compound & case & method & remark & result \\
\hline
isolated Al⁰–Nb⁰ atom pair & lowest electronic state found, relative to the separated-atom limit & scalar-relativistic MP2 & not checked against measurements & energy relative to the separated atoms at R = 0.25 Å 6094.4 eV; energy relative to the separated atoms at R = 0.3 Å 3969.2 eV; energy relative to the separated atoms at R = 0.35 Å 2729.4 eV; energy relative to the separated atoms at R = 0.4 Å 1963.4 eV; energy relative to the separated atoms at R = 0.45 Å 1445.3 eV; energy relative to the separated atoms at R = 0.5 Å 1061.1 eV \\
isolated Mo⁰–Ir⁰ atom pair & lowest electronic state found, relative to the separated-atom limit & scalar-relativistic ωB97M-V & not checked against measurements; lacks spin-orbit coupling, which matters here & energy relative to the separated atoms at R = 1.1 Å 141.1 eV; energy relative to the separated atoms at R = 1.2 Å 84.44 eV; energy relative to the separated atoms at R = 1.3 Å 49.36 eV; energy relative to the separated atoms at R = 1.4 Å 27.76 eV; energy relative to the separated atoms at R = 1.5 Å 14.58 eV; energy relative to the separated atoms at R = 1.6 Å 6.661 eV \\